## Au3Sn2Bi2 [C2/m], (110) surface, 8.1 Å film
DFT-PBEsol results
calculated energy band gap: 0.00 eV

## NbMo₂SSe₅, neutral Nb-on-Mo antisite defect (next to 6 Se) in a sheet, supercell of 27 atoms
DFT-HSE06 results
remark: doubtful: the k-points may have missed a band edge, or a crossing of bands
work function φ: 5.63 eV

## Li2Al2SeTe3 [C2]
TASK results
remark: doubtful
hole eff. mass (directional harmonic avg.): 0.597 mₑ

## rhombohedral Bi2Se3 [R-3m], Ca substituting for Bi, 1 in 14
DFT (LDA) results
calculated maximum bandgap in the neighbourhood of the Fermi energy: 0.495 eV
calculated highest occupied to lowest unoccupied eigenvalue gap: 0.000 eV
expt.: undoped Bi2Se3 (tetradymite type, R-3m): band gap 0.28 eV

## ZrSnS₂Se₂ [Pmn2₁, #31], two-dimensional structure, 1 monolayer
HSE06+BSE results
electron–hole binding energy of the lowest direct excitonic state: 0.671 eV
lowest dipole-allowed exciton energy: 1.054 eV

## intermetallic Cu₁₀Sn₃ [P6₃/m, #176], Sn-site Bi, substitution level 1/6
MS0 results
electronic DOS in a window of about ±0.4 eV centered on the Fermi energy: 0.244 states/eV per atom

## intermetallic Ta₂NbRu₂Cu [P4mm, #99]
r2SCAN+SOC results
remark: doubtful: it includes the strain energy of another functional's geometry
E_f: -0.18 eV/atom

## antiperovskite Ba3SnO [Pm-3m], Se substituting for O, 1 in 8
DFT-r2SCAN results
calculated highest occupied to lowest unoccupied eigenvalue gap: 0.000 eV